{"compound": "interstitial H atom near the interface of an Al₂O₃ layer on Si(001)", "system": "0.0 Å into the amorphous Al2O3 from interface 2, the lower (001) face of Si against Al2O3, bonded to 1 Si at charge +1, bonded to 1 Si at charge -1", "method": "HISS", "remark": "one site in one model; one charge is only metastable; its rebonding leaves an atom further out short of a bond; the same calculation in HSE06 missed its lab check", "E(0/-1) − E_V, with E_V of Si [eV]": -0.35}
{"compound": "atomic I adsorbed on Si-terminated C54-TiSi2(111) precovered with 15.4 F per nm²", "system": "1.36 nm² cell", "method": "rev-vdW-DF2", "remark": "the surface itself rearranges; the layer rearranges into a lower form than its reference; the layer has a lower arrangement that the search missed; may include a further rebuilding of the surface", "shortest I–Si bond length between adsorbate and surface [Å]": 2.44}
{"compound": "In-N bond breaking by HF₂⁻(aq) in InN modeled as an InF₂(H₂O)-NHIn(OH)₂(H₂O) cluster", "system": "microsolvated by 3 extra waters, 1 mol/L etchant, metal binds the entering ligand first", "method": "ωB97M-V/SMD//B3LYP-D4", "remark": "this method missed its lab check; the change with temperature is unreliable; the metal has fewer neighbors than in many solids, so may react far more easily than its film; the metal may hold too few waters; ωB97M-V's barriers on metals are below measured ones; forms with a further bridge, which can be much lower, were left out", "maximum Gibbs energy rise from the reactants or any on- or off-path minimum to a later transition state at 80 °C [kJ/mol]": 75.8, "log10(k_Eyring/s⁻¹) per bond at 80 °C with 1 mol/L etchant": 1.7}
{"compound": "adsorbed ZrCl₄ on bare Au(111)", "system": "coverage 0.86 × 10¹⁴ cm⁻², molecular state", "method": "r2SCAN+rVV10", "remark": "the real surface's reconstruction is left out", "shortest bond from adsorbate Zr to surface Au [Å]": 2.83, "shortest bond from adsorbate Cl to surface Au [Å]": 2.65, "largest Zr-Cl bond length change upon adsorption [Å]": 0.162}
{"compound": "reconstructed F-terminated a-Al₂O₃ surface", "system": "one impact of a neutral 25 eV H atom, perpendicular impact on a slab at 0 K, lateral offsets of 1.32 Å from F lying 0.7 Å above the uppermost host atom and 1.45 Å from Al lying 0.5 Å below it, depth positive below that atom", "method": "r2SCAN molecular dynamics", "remark": "one trajectory, not a mean; a learned potential made the glass", "potential energy change at 0.1 fs [eV]": -0.02, "potential energy change at 1 fs [eV]": 0.00, "potential energy change at 2 fs [eV]": 0.11, "potential energy change at 2.9 fs [eV]": 0.45, "potential energy change at 3.8 fs [eV]": 1.01, "potential energy change at 4.7 fs [eV]": 2.09}
{"compound": "amorphous In-Ga-Zn oxide (In:Ga:Zn = 10:1:1)", "system": "O atom (neighbours In at 2.07 Å (which has 5 O), In at 2.18 Å (6 O), In at 2.18 Å (6 O); 1.93 Å from the defect) at an O vacancy (charge +2; the missing O was bonded to 4 In; nearest metals In at 2.1 Å, In at 2.2 Å, In at 2.5 Å, In at 2.7 Å and In at 3.0 Å)", "method": "r2SCAN with half a core hole", "remark": "such values missed their lab check; a learned potential made the glass; includes a lasting rearrangement of the glass", "defect-induced shift of the same atom's O K-edge onset [eV]": -0.46, "E_centroid(with defect) − E_centroid(without defect) for the same atom's O K-edge absorption [eV]": -0.04}
{"compound": "short-circuited Pd/PbZr₀.₅Ti₀.₅O₃/Pd heterostructure (tetragonal P4mm film, all layers (001)-oriented)", "system": "16 cation planes thick, ending in (Zr,Ti)O2 below and PbO above, ordered alloy, fcc Pd strained to fit the film, single domain", "method": "r2SCAN+rVV10", "remark": "not checked against measurements", "min. principal electrode strain for lattice matching to the film (tensile > 0) [%]": 2.3, "major principal strain imposed on the electrode to fit the film (positive in tension) [%]": 2.3}
{"compound": "wurtzite AlN", "space_group": "P6₃mc", "system": "W(Al), charge 0, spin 3/2, about Cs symmetry, nucleus: Al with 4 N at 1.86 to 1.90 Å, 3.31 Å from the atom with the most spin, mean of 2 alike", "method": "HSE06", "remark": "the ground state is unsure; the isotropic part lacks core polarization", "²⁷Al Fermi contact coupling A_iso [MHz]": 6.63, "²⁷Al dipolar hyperfine coupling b (A_∥ = a_iso + 2b) [MHz]": 0.48}
{"compound": "reaction HfH(NH2)CpCl* → HfH(NH2)Cl* + (Cp)* on Hf/N-terminated HfN(100)", "method": "optB88-vdW//rev-vdW-DF2", "remark": "this method puts whole depositions too far uphill", "energy change of the surface reaction, each species adsorbed on its own [eV]": 0.73}
{"compound": "WO₃", "space_group": "P2₁/c", "system": "vanadium at the tungsten position", "method": "G0W0 from r2SCAN + r2SCAN relaxation energies", "remark": "less sure for a partly filled d or f shell; the host's gap is unsure; not converged with the cell's size; not checked against measurements", "(+2/+3) charge transition level above the VBM [eV]": 0.84}
{"compound": "adsorbate-free Cu(111)", "system": "one impact of a neutral 50 eV Ar atom, θ_i = 0° from the normal, aim point 0.1 Å off the topmost Cu, impact parameter b = 0.10 Å (top Cu) and 1.36 Å (Cu, 2.1 Å deep), T_slab = 0 K", "method": "PBEsol on r2SCAN geometries", "remark": "not checked against measurements; a longer run might end differently; one trajectory, not a mean; too near zero to tell its sign", "ΔE from the pre-impact slab and free projectile to the relaxed slab and everything that left it, at rest [eV]": 0.09}
{"compound": "TaB₂", "space_group": "P6/mmm", "system": "Niᵢ diffusion", "method": "RPBE on r2SCAN geometries", "remark": "not checked against measurements; a lower path may be missing", "migration barrier within the (001) plane [eV]": 3.12, "E_m (3D) [eV]": 3.16, "formation energy of the highest transition state for Ni migration, referenced to bulk Ni [eV]": 7.15, "interstitial migration energy E_m along a path that never takes a substitutional site [eV]": 0.30}
{"compound": "polar Pca2₁ ZrO₂ with anion-site N at 3.12% and charge-compensating O vacancies at 1.56% of the O sites", "system": "(111)-oriented film under +2% in-plane biaxial strain, Zr₃₂O₆₁N₂ cell, homogeneous polarization reversal in which the polar layers become spacers and the spacers become polar", "method": "r²SCAN", "remark": "not checked against measurements", "ΔE_sw (switching barrier) [meV per formula unit]": 34.5, "energy difference between the reversed and initial states at fixed dopant positions [meV per formula unit]": 25.2, "spontaneous polarization P_s (half the switched charge along c) [μC cm⁻²]": 42.6}
{"compound": "amorphous In-Ga-Zn-O (In:Ga:Zn = 1:3:2)", "system": "O atom (bonded to 2 Ga and 1 Zn; 3.50 Å from the defect) at an O vacancy holding two H (charge +2; as one H on metal and a hydroxyl; the missing O was bonded to 1 Ga and 3 Zn; nearest metals Zn at 1.8 Å, Zn at 1.9 Å, Ga at 2.2 Å, Zn at 2.9 Å and Ga at 3.3 Å)", "method": "r²SCAN", "remark": "not checked against measurements; a learned potential made the glass; without the cell's charged background, about 0.2 eV higher per unit of positive charge; with the core hole its sign may differ", "O 1s XPS binding energy shift (initial-state approximation) referenced to the mean of all O sites in the defect-free film [eV]": 0.29, "change in the atom's initial-state O 1s binding energy on introducing the defect [eV]": 0.08}
{"compound": "bilayer of one GaSe-type AlS layer on one polar α-In₂Se₃-type Ga₂S₃ layer", "system": "1×1 over 1×1 cells, lattice matched by straining the polar layer, polar layer's dipole directed away from GaSe-type AlS at its sixfold side", "method": "rev-vdW-DF2", "remark": "not checked against measurements; this method probably binds layers somewhat too strongly", "interlayer binding energy per unit area [meV Å⁻²]": 17.17}
{"compound": "aqueous cleavage of the Ga-N bond of GaF₂(H₂O)-NHGa(OH)₂(H₂O) (a cluster model of GaN) by H₂O₂ (keeping its O-O bond)", "system": "microsolvated by 3 extra waters, 1 mol/L etchant, metal binds the entering ligand first", "method": "B3LYP-D4/C-PCM", "remark": "this method missed its lab check; the metal has fewer neighbors than in many solids, so may react far more easily than its film; the metal may hold too few waters; ωB97M-V's barriers on metals are below measured ones; forms with a further bridge, which can be much lower, were left out", "Gibbs free energy at 25 °C of the upper point relative to the lower point (points taken from the ωB97M-V barrier) [kJ/mol]": 77.1}
{"compound": "free-standing Hf₀.₅Zr₀.₅O₂ slab (parent phase: tetragonal P42/nmc, orientation: (100), cation layers: 12)", "system": "hkl relative to a 3.6 Å × 3.6 Å × 5.2 Å cell, alternating Hf and Zr cation planes, unpassivated", "method": "one-shot HSE06 on r2SCAN+rVV10 orbitals and geometries", "remark": "not checked against measurements; the k-mesh can miss a band edge", "electron affinity measured from the bulk E_C to the mean of the two surface vacuum levels [eV]": 0.93}
{"compound": "bimolecular gas-phase abstraction step NH₂ + SiH₃N(CH₃)₂ → NH₃ + SiH₃N(CH₂)(CH₃)", "method": "transition-state theory with Eckart tunneling on r2SCAN-D4//ωB97X-D3(BJ)", "log10 of the high-pressure-limit rate constant (cm³ molecule⁻¹ s⁻¹) at 100 °C": -11.8, "log10 of the high-pressure-limit rate constant (cm³ molecule⁻¹ s⁻¹) at 200 °C": -12.0, "log10 of the high-pressure-limit rate constant (cm³ molecule⁻¹ s⁻¹) at 300 °C": -12.1, "log10 of the high-pressure-limit rate constant (cm³ molecule⁻¹ s⁻¹) at 400 °C": -12.2}
{"compound": "bare ruthenium (0001) substrate", "system": "loss peak (mostly the C-H stretch of CH3 bonded to Ru and Si) in the infrared difference spectrum (after less before, reacting groups only, field normal to the surface, 20 cm-1 line width) of the step SiMe3* → SiMe2* + Me* (earlier: SiMe3(NMe2) dissociates at its bond to NMe2), 1.0 nm² per periodic cell", "method": "r2SCAN+rVV10", "remark": "not checked against measurements; the product may have lower forms", "IR band strength lost per cell, taken as that of one line with the same peak amplitude [km/mol]": 1.7}
{"compound": "gaseous AlHI", "system": "name: hydridoiodoaluminium", "method": "G0W0@ωB97X-D3(BJ)//ωB97X-D3(BJ)", "remark": "not checked against measurements", "negative of the energy of occupied level 1 relative to vacuum, counted from the highest, degenerate levels grouped [eV]": 8.2, "negative of the energy of occupied level 2 relative to vacuum, counted from the highest, degenerate levels grouped [eV]": 10.1, "negative of the energy of occupied level 3 relative to vacuum, counted from the highest, degenerate levels grouped [eV]": 10.2, "negative of the energy of occupied level 4 relative to vacuum, counted from the highest, degenerate levels grouped [eV]": 11.1, "negative of the energy of occupied level 5 relative to vacuum, counted from the highest, degenerate levels grouped [eV]": 11.6, "negative of the energy of occupied level 6 relative to vacuum, counted from the highest, degenerate levels grouped [eV]": 13.6}
{"compound": "rutile SnO₂", "system": "Al(Sn)–Al(Sn) complex, charge -1, spin 1/2, about Cs symmetry, nucleus: Sn with 6 O at 2.04 to 2.21 Å, 2.21 Å from the atom with the most spin", "method": "r2SCAN on HSE06 geometries", "net unpaired spin inside the atomic Voronoi polyhedron [electrons]": -0.007}
{"compound": "protonolysis reaction RhH(CO)₄(g) + CH₃SH(g) → Rh(CH₃S)(CO)₄(g) + H₂(g)", "method": "CCSD(T)//ωB97X-D3(BJ)", "remark": "the same calculation in ωB97M-V missed its lab check on transition metals' reaction enthalpies", "ΔH_rxn at 298 K [kJ/mol]": 12.5}
{"compound": "quartz (SiO₂)", "space_group": "P3₂21", "system": "Hᵢ–S(O) complex, minimum-energy configuration at every charge state", "method": "HSE06", "remark": "not checked against measurements", "(−1/+1) charge transition level above the VBM [eV]": 4.97, "rate of change with pressure of E_T − E_V for the (+1/-1) level [meV/GPa]": 54, "linear pressure coefficient of E_CBM − ε(+1/-1) [meV/GPa]": 52}
{"compound": "a-In-Ga-O (cation ratio In:Ga = 3:1)", "system": "In atom (bonded to 5 O; 3.96 Å from the defect) at an O vacancy (charge +2; the missing O was bonded to 3 In and 1 Ga; nearest metals In at 1.9 Å, In at 2.2 Å, Ga at 2.4 Å, In at 2.6 Å and In at 3.3 Å)", "method": "r²SCAN", "remark": "such values missed their lab check, which had only other elements; a learned potential made the glass", "¹¹⁵In C_Q [MHz]": 193, "EFG tensor asymmetry": 0.57}
{"compound": "rutile GeO₂", "system": "Pdᵢ diffusion, path: the lowest for long-range travel along one line, charge +2", "method": "r²SCAN", "remark": "not checked against measurements", "diffusion barrier [eV]": 0.91, "volume of migration, defined as +∂E_m/∂p [Å³]": 0.3, "dE_m/dε for in-plane biaxial strain, (001) plane (ε > 0 in tension) [meV/%]": -41, "slope of the hopping barrier versus tensile strain for uniaxial loading along [100] [meV/%]": -11}
{"compound": "HfO₂/SiO₂ (IL)/Si(001)", "system": "Si atom (bonded to 4 O at 1.61 to 1.62 Å; 2.6 Å from the defect's centre; 2.7 Å into the amorphous SiO2 from the Si/SiO2 interface at the channel's lower face) at an O vacancy (charge 0; 2.5 Å into the amorphous SiO2 from the Si/SiO2 interface at the channel's lower face) in a stack", "method": "HSE06", "remark": "one small model of the interface; atoms move off their sites", "net charge on Si from ground-state IAO population analysis [e]": 1.83}
{"compound": "the gas-phase dissociative ionization e⁻ + MnCp(CO)(PH3) → MnCp(PH3) + CO⁺ + 2 e⁻", "method": "B2GP-PLYP-D3(BJ)//ωB97X-D3(BJ)", "remark": "not checked against measurements; a ground state's spin is unsure; spin-contaminated", "reaction threshold energy from thermochemistry at 0 K [eV]": 15.41}
{"compound": "single oxygen vacancy with 2 extra F near the amorphous HfO₂/amorphous SiO₂ heterointerface (model 2)", "system": "0.3 Å into the a-HfO₂ from interface 1", "method": "HISS", "remark": "one site in one model; not checked against measurements", "E_b relative to 2 free F atoms (positive if bound), at fixed charge q = 0 [eV]": 11.35, "total binding energy with respect to 2 isolated F atoms (positive = stable), Fermi level at the a-HfO₂ conduction band edge [eV]": 11.35}
{"compound": "an As dangling bond (backed by two Ga and one In) near the interface of Al2O3 on In0.5Ga0.5As(110)", "system": "1.0 Å into the In0.5Ga0.5As from interface 1, the upper (110) face of In0.5Ga0.5As against Al2O3, total charge 0, reaction: among the atoms of As• + HCl, a step that breaks As-Ga, Al-O, Al-O, Al-O, Al-Cl and O-H and forms As-Cl, Ga-O, Al-O, Al-H, O-Al, Al-O and Al-H", "method": "r2SCAN + transition-state theory with a kT/h prefactor", "remark": "one path at one site in one model; a more direct path may be much lower; may include a change elsewhere in the stack; the reactants have a lower arrangement; not checked against measurements", "lg(k_f/s⁻¹), ZPE-corrected, at 125 °C": -11.8, "lg(k_f/s⁻¹), ZPE-corrected, at 400 °C": -1.5}
{"compound": "wurtzite GaN", "space_group": "P6₃mc", "system": "O(N)–Fe(Ga) complex, charge +1, spin 5/2, about Cs symmetry, nucleus: Ga with 4 N at 1.94 to 1.95 Å, 3.2 Å from the atom with the most spin", "method": "DD-PBE0 on HSE06 geometries", "nuclear quadrupole coupling constant (NQCC) of gallium-69 [MHz]": -3.83, "net unpaired spin inside the atomic Voronoi polyhedron [electrons]": 0.013}
{"compound": "bare Mo(110) slab", "system": "surface Mo atom (bonded to H and 10 Mo; level with the adsorbate-free surface's top heavy atom; one of 2 alike) beside the adsorbed product of the step B2H6 → H* + B2H5* (B2H6 dissociates at its B-H bond), adsorbate coverage of 0.89 per nm²", "method": "r2SCAN ΔSCF on r2SCAN+rVV10 geometries", "remark": "its lab check passed, but had no case like this; the product may have lower forms", "E_B(Mo 3d5/2) (E_F = 0, calibrated to one experimental line) [eV]": 227.74, "Mo 3d5/2 BE shift from the substrate signal [eV]": -0.16, "initial-state contribution to the Mo 3d5/2 core-level shift relative to the substrate peak [eV]": -0.03, "final-state term of ΔE_B(Mo 3d5/2) relative to the substrate peak [eV]": -0.13}
{"compound": "amorphous In-Ga-Zn-O (In:Ga:Zn = 3:2:1)", "system": "Zn atom (bonded to 5 O at 2.01 to 2.11 Å), quenched sample no. 7, free of defects", "method": "HSE06 on r2SCAN geometries", "remark": "such values missed their lab check; a learned potential made the glass", "⁶⁷Zn C_Q [MHz]": 18.6}